Ag2MgSrZn2 (P-3m1, trigonal)
functional: r2SCAN meta-GGA
volume: 22 Å³ per atom

CaS6Ta3 (P63/mcm, hexagonal)
functional: r2SCAN meta-GGA
resistivity times mean free path along worst axis: 131 ×10⁻¹⁶ Ω m²

Ba6Mn5O15 (R32, rhombohedral)
functional: r²SCAN+U shifted to the HSE06 gap
refractive index at 589 nm (across c): 2.16
refractive index at 589 nm (along c): 2.34

HfNi3Zn9 (C2/m)
functional: r2SCAN meta-GGA
interband ε2 (0.5 eV): 142
interband ε2 (0.75 eV): 84
interband ε2 (1 eV): 42
interband ε2 (1.25 eV): 25
interband ε2 (1.5 eV): 20
interband ε2 (2 eV): 17

elpasolite Cs2NaLaF6 (Fm-3m)
functional: r2SCAN meta-GGA
formation energy: -3.5 eV per atom

NbPtRuZn (I-4m2, tetragonal)
functional: r2SCAN meta-GGA
nearest neighbours (Nb–Pt): 2.72 Å
nearest neighbours (Nb–Ru): 2.72 Å
nearest neighbours (Ru–Zn): 2.72 Å

La4Pt3Rh (Pmm2, orthorhombic)
functional: r2SCAN meta-GGA
field gradient Vzz (Rh): -3.90 ×10²¹ V/m²
field gradient's asymmetry (Rh): 0.01

CuPt5 (Cmmm, orthorhombic)
functional: r2SCAN meta-GGA
states at Fermi level with spin-orbit coupling: 0.91 per eV per atom
cohesive energy with spin-orbit coupling: 5.03 eV/atom

CoFe5Pt2 (I4/mmm, tetragonal)
functional: r2SCAN meta-GGA
electrons per atom (filled shells, Fe 3d): 6.6
band centre from the Fermi level (filled shells, Fe 3d): -3.27 eV
electrons per atom (filled shells, Co 3d): 7.8
band centre from the Fermi level (filled shells, Co 3d): -2.67 eV
electrons per atom (filled shells, Pt 5d): 9.0
band centre from the Fermi level (filled shells, Pt 5d): -4.27 eV

MgNi6Zn6 (Immm, orthorhombic)
functional: r2SCAN meta-GGA
width of hyperbolic range: 0.00 eV
mean interband ε2 from 800 to 2500 nm: 41

AuGeSi (Amm2)
functional: r2SCAN meta-GGA
remark: metallic, and in good metals electrons carry most of the heat
bulk over shear modulus: 2.42
longitudinal sound speed: 3.84 km/s
transverse sound speed: 1.98 km/s
mean sound speed: 2.22 km/s
Debye temperature: 238 K
minimum lattice thermal conductivity: 0.56 W/(m K)

Y3PdAl3Sn2 (P-62m)
functional: r2SCAN meta-GGA
interband ε2 (0.5 eV): 29
interband ε2 (0.75 eV): 14
interband ε2 (1 eV): 19
interband ε2 (1.25 eV): 21
interband ε2 (1.5 eV): 27
interband ε2 (2 eV): 18

TiV2Co (Immm)
functional: r2SCAN meta-GGA
quadrupole coupling size (V): 2.44 MHz
highest NQR line (V): 0.483 MHz
field gradient Vzz (Co): 3.52 ×10²¹ V/m²
field gradient's asymmetry (Co): 0.50
quadrupole coupling size (Co): 35.8 MHz
highest NQR line (Co): 7.47 MHz

Co4MgO8 (C2/m, monoclinic)
functional: r²SCAN+U
formation energy: -1.3 eV per atom

NaLi6IrO6 (C2/m)
functional: r2SCAN meta-GGA
magnetic moment: 0.0 μB per atom

Cu2MnGaSe4 (I-4)
functional: HSE06 hybrid DFT
calculated gap of one spin: 2.52 eV

CaAl2TeO6 (C2/c)
functional: r2SCAN meta-GGA
r2SCAN gap without the coupling: 3.62 eV

Ge2MnO6 (C2/c, monoclinic)
functional: r²SCAN+U
elastic constant (C11): 194 GPa
elastic constant (C12): 80.2 GPa
elastic constant (C13): 82.5 GPa
elastic constant (C22): 179 GPa
elastic constant (C23): 63.4 GPa
elastic constant (C33): 195 GPa

Cl6KNpV (P-31c, trigonal)
functional: HSE06 hybrid DFT
calculated least direct gap: 3.79 eV

BaF6KV (P3m1, trigonal)
functional: r²SCAN+U
electron mass (along c): 20 m_e

La3P5Zr (P63/mcm, hexagonal)
functional: r2SCAN meta-GGA
permittivity at 633 nm (ε1): 11
permittivity at 633 nm (ε2): 14

AsPRu (Pmn21, orthorhombic)
functional: r²SCAN + SOC
valence spin splitting: 44 meV
conduction spin splitting: 17 meV

PoRb2S2Ti (Cmcm, orthorhombic)
functional: HSE06 hybrid DFT
calculated least direct gap: 1.38 eV
calculated band gap with spin-orbit coupling: 1.22 eV
calculated least direct gap with spin-orbit coupling: 1.22 eV

KNaO6V2 (C2/c, monoclinic)
functional: r2SCAN meta-GGA
energy above hull: 0.0 meV/atom
cohesive energy: 5.37 eV/atom
density: 2.91 g/cm³